First-principles data

TiN(100), initially bare, with N swapped for 3 F at 1.4 nm⁻², recoil ejection of TiF2 from the surface, TiF₂ kicked as a unit along the outward surface normal, shared ligands included, bound by 4 Ti-N and 4 F-Ti bonds, Ti 1.79 Å below the topmost atom, 0.71 nm² supercell, T = 0 K by r2SCAN molecular dynamics (remark: not checked against measurements) => estimated residual outward kinetic energy of TiF₂ after escape, for a recoil energy of 9.158 eV 0.50 eV, estimated residual outward kinetic energy of TiF₂ after escape, for a recoil energy of 13.08 eV 4.16 eV